Computed values

| compound | symmetry | case | method | remark | total gallium spin population [electrons] | total lithium spin population [electrons] | total manganese spin population [electrons] | total nitrogen spin population [electrons] |
|---|---|---|---|---|---|---|---|---|
| wurtzite gallium(III) nitride | P6$_{3}$mc, No. 186 | Li-on-Ga substitution adjacent to a Mn-on-Ga substitution (Li$_{Ga}$–Mn$_{Ga}$), charge +1, spin 1/2, about Cs symmetry | DD-PBE0 on HSE06 geometries | the ground state is unsure; may not be the lowest state of this charge; may be spin-contaminated | 0.11 | -0.02 | 2.04 | -1.14 |